DFT results

When CdSn₄S₈ (F-43m, No. 216) is calculated with r2SCAN+U, the E_form is -0.45 eV/atom.

When Gd₈AgGa₇O₂₄ (P2₁/m, No. 11) is calculated with DFT (r2SCAN), the E_form is -2.79 eV/atom.

When Ba2As (P-3m1) is calculated with r2SCAN+rVV10, the E_form is -1.07 eV/atom.

We ran DFT (r2SCAN) on Ta2Nb4SbS7 (Pm) and found that its E_form is -1.06 eV/atom.

We ran hybrid DFT (HSE06) on InGa₂O₃N (Cc, No. 9) and found that its E_form is -1.32 eV/atom.

When ScAsO₃ (P6₃22, No. 182) is calculated with r2SCAN+rVV10, the E_form is -2.56 eV/atom.

When Ti₂Tc₂O₁₁ (R-3m, No. 166) is calculated with r2SCAN+rVV10, the E_form is -2.19 eV/atom.

When NaSrSb (P-62m, No. 189) is calculated with r2SCAN+rVV10, the E_form is -1.03 eV/atom.

We ran r2SCAN+rVV10 on Cd₃SnSF₆ (Pc, No. 7) and found that its E_form is -2.13 eV/atom.

We ran DFT (PBEsol) on Ti₇S₈ (Amm2, No. 38) and found that its E_form is -1.54 eV/atom.

We ran DFT (r2SCAN) on Fe₂MnSn (P4/mmm, No. 123) and found that its E_form is 0.07 eV/atom.

When Ca₃Bi₂Sc₃S₄ (P-3m1, No. 164) is calculated with DFT (r2SCAN), the E_form is -1.81 eV/atom.

We ran r2SCAN+rVV10 on Cs₂KLi₂SiSe₂ (P-42m, No. 111) and found that its E_form is -1.06 eV/atom.

When Cs₂La₂S₃ (R-3m, No. 166) is calculated with rev-vdW-DF2, the E_form is -1.76 eV/atom.

When Ba₃Cu₃Sc₃InO₁₂ (I222, No. 23) is calculated with r2SCAN+U, the E_form is -2.64 eV/atom.

We ran r2SCAN+U on Li₃VO₄ (lithium orthovanadate) (P-43m, No. 215) and found that its E_form is -2.48 eV/atom.

We ran DFT (r2SCAN) on AlCrO₃ (P6₃/mmc, No. 194) and found that its E_form is -2.83 eV/atom.

We ran hybrid DFT (HSE06) on TiGeSiO₆ (P321, No. 150) and found that its E_form is -2.52 eV/atom.

We ran DFT (r2SCAN) on Sc₄Ti₃ReN₈ (R-3m, No. 166) and found that its E_form is -1.80 eV/atom.

When EuB2O4 (Pccn) is calculated with hybrid DFT (HSE06), the E_form is -2.77 eV/atom.

When Nb₁₀S₁₈F₃ (P3m1, No. 156) is calculated with r2SCAN+rVV10, the E_form is -1.44 eV/atom.

We ran DFT (r2SCAN) on ZnInAl4As5Te (Pmn21) and found that its E_form is -0.56 eV/atom.

When Na₂Ge₂O₃ (I2₁3, No. 199) is calculated with DFT (r2SCAN), the E_form is -1.55 eV/atom.

When Li₂₉MgZnO(CN₂)₁₅(NH₂) (P1, No. 1) is calculated with r2SCAN+rVV10, the E_form is -0.77 eV/atom.

When CaRhO₃ (P2₁/m, No. 11) is calculated with DFT (r2SCAN), the E_form is -1.92 eV/atom.

We ran DFT (r2SCAN) on In₂Ta₃S₆ (P321, No. 150) and found that its E_form is -1.07 eV/atom.

When Cs₂PdAu₂ (Cmce, No. 64) is calculated with r2SCAN+rVV10, the E_form is -0.27 eV/atom.

We ran r2SCAN+rVV10 on Bi2Ge2S5 (P-3m1) and found that its E_form is -0.30 eV/atom.

We ran DFT (r2SCAN) on NaLi₂Sc₄W₃Mo₂Co₂ (P4/mmm, No. 123) and found that its E_form is -0.04 eV/atom.

When BiSc5Te4 (Immm) is calculated with r2SCAN+rVV10, the E_form is -1.21 eV/atom.

Measurements on Na2MoO4 (Fd-3m) find a formation enthalpy of -364 kcal/mol (298 K). When Na2MoO4 (P-1) is calculated with DFT (r2SCAN), the E_form is -2.20 eV/atom.

We ran hybrid DFT (HSE06) on Li₁₆BaLa₇Al₇SiO₃₂ (I-4, No. 82) and found that its E_form is -2.83 eV/atom.